Within DFT (PBEsol), Ni₆Nb₇ μ phase is found to have a bulk modulus of 217 GPa.
Within r2SCAN+rVV10, the Sn₃O₄ (100) surface (space group P2₁/c) is found to have an ionization energy of 5.31 eV.
Lu24Cu7MnO48 (space group P-1) was studied in r2SCAN+U (remark: the magnetic order is undecided), where its largest atomic moment equals 3.25 μB, its magnetisation equals 0.05 T and its lead of parallel spins over the best other order equals 0.0 meV per magnetic atom.
Within DFT (PBEsol), the beta-Ta (111) surface (space group P4₂/mnm) is found to have a surface energy of 2.86 J/m2. Measurements on Ta (phase not stated) find a mean surface energy of 2.5 J/m² (at melting point).